{"compound": "V_O–F complex near the a-HfO2/a-In2O3 interface", "system": "6.5 Å into the amorphous In2O3 from interface 1", "method": "HSE", "remark": "one site in one model; shallow levels aren't counted", "q for E_VBM ≤ EF ≤ E_CBM in a-In2O3 [e]": 1}